First-principles data

Within transition-state theory on r2SCAN+rVV10, the reaction O-H* + Ru(tmm)(CO)3 → O-Ru(CO)3(tmm·H)* (Ru(tmm)(CO)3 = tricarbonyl(trimethylenemethane)ruthenium) at a full inhibitor layer of octylphosphonic acid (bound by OctPO3H2 + OH* → PC8H18O3* + H2O; 0.7 per nm²) on methyl-functionalized amorphous SiO2 (model of SiOCH) with 2.8 Si-CH3/nm² and 1.4 OH/nm² (1.45 nm² cell, gas at 10 Pa) (remark: not checked against measurements; one patch of a glass that a learned potential made; the slab may have a lower form; with estimated vibrations) is found to have a log10 of the prefactor of the reaction from the adsorbed state in s⁻¹ at 250 °C of 13.1 and a log10 of the rate constant from the adsorbed state in s⁻¹ at 250 °C of -10.9.

Within HSE06 on r2SCAN geometries, a Ga atom (bonded to 4 O; 2.86 Å from the defect) at interstitial H (charge -1; as a hydroxyl; nearest metals Ga at 2.5 Å, Zn at 2.5 Å, Ga at 2.9 Å, Zn at 2.9 Å and Zn at 3.2 Å) in amorphous InGaZnO4 of low density (4.75 g/cm³) (remark: such values missed their lab check; a learned potential made the glass; metals trap two of the electrons, and in HSE06 such forms are almost never as stable as charge +1; includes a lasting rearrangement of the glass) is found to have a ⁷¹Ga quadrupole coupling constant (C_Q) of 18.4 MHz.